| crystal | space group | case | method | remark | result |
|---|---|---|---|---|---|
| Bi4S3Se3(010) surface | Pmc2_1, no. 26 | d_slab = 11.5 Å | PBEsol | - | specific surface energy 0.30 J m-2 |
| TiCl3 | C2/c, no. 15 | isolated sheet, 1-layer | r2SCAN | - | net spin moment 0.25 Bohr magnetons per atom |
| Rh2Pd(100) surface | I4/mmm, no. 139 | d_slab = 6.7 Å | SOGGA | - | DOS within ~0.2 eV of EF 2.125 states/eV per atom |
| CaLaCuTe3 | P2_1/m, no. 11 | - | PBEsol | - | average volume per atom 30.3 Å^3/atom |
| Bi3TeSe3(010) surface | P2_1/m, no. 11 | d_slab = 8.1 Å | PBEsol | - | CBM depth below vacuum 4.39 eV |
| Y4SnSbS2 | P2/m | - | HSE06 | - | computed band gap 0.00 eV |
| AgCu3Au4Sn4(010) surface | C2/m, no. 12 | d_slab = 13.1 Å | HSE06 | doubtful: it includes the strain energy of another functional's geometry | specific surface energy 0.78 J m-2 |
| FeCoB2 | P21/c | - | r2SCAN | - | computed band gap 0.00 eV |
| TaPd9Ga2 | I4/mmm, no. 139 | - | r2SCAN | - | a-axis length 5.520 Å; unit-cell parameter c 23.39 Å; density 11.91 g/cc; mean distance to the closest neighbouring atom 2.724 Å; average bond length from Ga to its 12 closest atoms 2.762 Å |
| Hf3Zr3CN3 | P1 | neutral Hf vacancy (site 3 of 3), 30-atom cell, from the pure elements | r2SCAN+rVV10 | doubtful: it includes the strain energy of another functional's geometry | E_f 3.27 eV |
| Ti4W(001) surface | P2_1/m, no. 11 | d_slab = 6.9 Å | r2SCAN+SOC | - | DOS within ~0.2 eV of EF 1.327 states/eV per atom |
| Ba2VSe4 | P21/m | - | HSE06 | - | maximum atom-resolved spin moment 1.096 μ_B |
| Pt4Ag2Se5S | Cm | - | TPSS | doubtful: the gap is so narrow that the bands may be crossed or inverted | computed band gap 0.14 eV |
| Rb3K3Cd6AsP5 | P31m, no. 157 | - | CAM-B3LYP | doubtful: it includes the strain energy of another functional's geometry | alloy formation enthalpy from the P-3m1 parent compounds RbKCd2P2 and RbKCd2As2 1.078 meV/atom |
| MnFe2CoNi8 | P4/mmm, no. 123 | neutral Fe monovacancy (V_{Fe}), 48-atom simulation cell | r2SCAN | - | DOS within ~0.4 eV of EF 0.620 states/eV per atom; spin polarization P close to the Fermi level -49.73 %; total magnetic moment per cell 63.71 μ_B; maximum atom-resolved spin moment 3.552 μ_B |
| LaPdGa | P-6m2, no. 187 | neutral interstitial Pd (Pd_{i}), 36-atom cell, chemical potentials of the pure elements | HSE06 | doubtful: it includes the strain energy of another functional's geometry | E_f -0.16 eV |